{"compound": "Rb2InBrCl2", "space_group": "Immm", "method": "r2SCAN meta-GGA", "calculated minimum direct band gap [eV]": 3.38}
{"compound": "NdAuAs2", "space_group": "Pnma", "method": "r2SCAN+rVV10", "remark": "4f moments left out", "net magnetic moment μ [μB/atom]": 0.00}
{"compound": "AlGaGe2Te2", "space_group": "R3m", "method": "HSE06 hybrid DFT", "cell volume per atom [Å3/atom]": 29.7}
{"compound": "ZnBaSbH", "space_group": "P3m1", "method": "r2SCAN meta-GGA", "cell volume per atom [Å3/atom]": 23.5}